r2SCAN on HSE06 geometries run on monoclinic HfO2 (P21/c, #14), sulfur–zirconium complex (SO–ZrHf), charge -1, spin 1/2, on the O site with 3 Hf at a mean 2.08 Å, about C1 symmetry, nucleus: Hf with 7 O at 2.05 to 2.25 Å, 3.49 Å from the atom with the most spin (remark: hardly checked against measurements for such a metal; the isotropic part lacks core polarization) finished: isotropic ¹⁷⁷Hf hyperfine coupling a = 4.21 MHz, axial ¹⁷⁷Hf hyperfine coupling b (A∥ = a + 2b) = -0.30 MHz